DFT results

| crystal | symmetry | system | functional | result |
|---|---|---|---|---|
| PdNb$_{2}$S$_{4}$Se$_{2}$ | C2/m, monoclinic | uniaxial strain ε = +0.5% along [010] | vdW-DF-cx | electronic DOS in a window of about ±0.2 eV centered on the Fermi energy 0.171 states/eV per atom |
| PdNi$_{2}$Ga | P4/mmm, tetragonal | biaxially strained by +0.8% in the (110) plane | revTPSS | electronic DOS in a window of about ±0.2 eV centered on the Fermi energy 0.758 states/eV per atom; mean Fermi velocity ⟨v$_{F}$⟩ 2.778 10⁵ m/s; spin polarization near E$_{F}$ -58.98 %; largest local magnetic moment (spin contribution) 0.398 μ_B |